Computed values

DFT-PBEsol predicts that HgCdC2N4 in P-3m1 (superlattice with 3/3 periodicity) has an energy of formation of 0.3 eV per atom.
DFT (LDA) gives D023 titanium trialuminide an energy of formation of -0.5 eV per atom. In the lab, TiAl3 (DO22, I4/mmm) shows a formation enthalpy of -146.4 kJ/mol (298 K).